First-principles data

At the rev-vdW-DF2 on r²SCAN+rVV10 geometries level, one Ar atom in organosilicate glass (SiCOH) with CH2 as a quarter of its bridges (modelled as Si32C16O48H32) (at one cell's bottleneck, centred 1.65 Å from the nearest atom of the undisturbed glass, closest contact Ar to H 2.33 Å) (remark: not checked against measurements; the glass is a bond-switching model) shows a percolation barrier for permeation through the glass, measured from the free gas of 0.37 eV and an activation energy for diffusion, from the most stable site to the top of the easiest path through the glass of 0.60 eV.